Calculated properties

Formula, Symmetry, System, Method, Result
cobalt nickel silicide Co2NiSi3, "C2/m, no. 12", -, PBEsol, calculated density 6.620 g/cm3; average nearest-neighbor distance ⟨dNN⟩ 2.308 Å; lattice parameter a 7.917 Å; cell length b 3.631 Å; unit cell dimension c 4.824 Å; cell angle beta (conventional cell) 109.3 deg
TaK2SCl5, "I4mm, no. 107", -, r2SCAN, calculated density 3.170 g/cm3; average nearest-neighbor distance ⟨dNN⟩ 2.611 Å; lattice parameter a 6.892 Å; unit cell dimension c 10.33 Å; avg. NN distance at the K site (12 neighbors) 3.518 Å
TaIrSi, F-43m, -2.25% biaxial strain in the (001) plane, r2SCAN, calculated density 13.08 g/cm3; average nearest-neighbor distance ⟨dNN⟩ 2.549 Å; shortest Ta–neighbor distance in the first coordination shell 2.549 Å; maximum first-shell bond length around tantalum 2.549 Å; strain along the (001) plane normal 2.691 %
tin magnesium sulfide Sn4MgS5, "R-3m, no. 166", -, r2SCAN, calculated density 4.702 g/cm3; average nearest-neighbor distance ⟨dNN⟩ 2.831 Å; lattice parameter a 4.021 Å; unit cell dimension c 49.89 Å; avg. NN distance at the Sn site (6 neighbors) 2.897 Å
NaSbN2, "R-3m, no. 166", -, PBEsol, calculated density 5.704 g/cm3; average nearest-neighbor distance ⟨dNN⟩ 2.250 Å; lattice parameter a 3.176 Å; unit cell dimension c 17.27 Å; avg. NN distance at the Sb site (6 neighbors) 2.156 Å
AuGaSe2, I-42d, -, r2SCAN, calculated density 7.184 g/cm3; average nearest-neighbor distance ⟨dNN⟩ 2.479 Å; lattice parameter a 5.914 Å; unit cell dimension c 11.22 Å; average bond length from Se to its 4 closest atoms 2.521 Å
InBa3O4F, "I4/mcm, no. 140", -, HSE06, calculated density 6.207 g/cm3; average nearest-neighbor distance ⟨dNN⟩ 2.348 Å; lattice parameter a 7.258 Å; unit cell dimension c 12.39 Å; avg. NN distance at the In site (4 neighbors) 2.055 Å
Ag3Zn intermetallic, "P63/mmc, no. 194", -, r2SCAN, calculated density 9.813 g/cm3; average nearest-neighbor distance ⟨dNN⟩ 2.830 Å; lattice parameter a 5.722 Å; unit cell dimension c 4.643 Å; avg. NN distance at the Ag site (12 neighbors) 2.857 Å
indium tantalum aluminum boride In2TaAlB8, "P6/mmm, no. 191", -, r2SCAN, calculated density 6.396 g/cm3; average nearest-neighbor distance ⟨dNN⟩ 2.072 Å; lattice parameter a 3.043 Å; unit cell dimension c 16.97 Å; avg. NN distance at the In site (12 neighbors) 3.059 Å
sodium lithium aluminum iodide Na2LiAlI4, "I4/mmm, no. 139", -, HSE06, calculated density 3.677 g/cm3; average nearest-neighbor distance ⟨dNN⟩ 3.101 Å; lattice parameter a 6.460 Å; unit cell dimension c 12.71 Å; avg. NN distance at the Al site (6 neighbors) 3.288 Å
ordered HfRhAs0.5P0.5, "P-4m2, no. 115", -, r2SCAN, calculated density 10.34 g/cm3; average nearest-neighbor distance ⟨dNN⟩ 2.587 Å; lattice parameter a 4.234 Å; unit cell dimension c 5.990 Å; avg. NN distance at the Hf site (4 neighbors) 2.593 Å
WMo2Ta intermetallic, "P4/mmm, no. 123", -, r2SCAN, calculated density 14.22 g/cm3; average nearest-neighbor distance ⟨dNN⟩ 2.754 Å; lattice parameter a 3.189 Å; unit cell dimension c 6.394 Å; avg. NN distance at the Ta site (8 neighbors) 2.783 Å
Nb2Pt intermetallic, "P4/nmm, no. 129", -, r2SCAN, calculated density 12.24 g/cm3; average nearest-neighbor distance ⟨dNN⟩ 2.740 Å; lattice parameter a 3.354 Å; unit cell dimension c 9.188 Å; avg. NN distance at the Pt site (14 neighbors) 2.979 Å
ordered Mg0.5Zn0.5Se0.5Te0.5, "Cc, no. 9", -, PBEsol, calculated density 4.519 g/cm3; average nearest-neighbor distance ⟨dNN⟩ 2.530 Å; lattice parameter a 8.546 Å; cell length b 8.543 Å; unit cell dimension c 7.291 Å; cell angle beta (conventional cell) 125.1 deg
InZnAgTe2Se, "P1, no. 1", -, r2SCAN, calculated density 5.724 g/cm3; average nearest-neighbor distance ⟨dNN⟩ 2.582 Å; lattice parameter a 7.588 Å; cell length b 7.607 Å; unit cell dimension c 7.658 Å; average bond length from Te to its 4 closest atoms 2.743 Å
LiScPtSi, F-43m, -2% biaxial strain in the (001) plane, r2SCAN, calculated density 7.875 g/cm3; average nearest-neighbor distance ⟨dNN⟩ 2.662 Å; shortest Si–neighbor distance in the first coordination shell 2.662 Å; maximum first-shell bond length around silicon 2.662 Å; strain along the (001) plane normal 2.353 %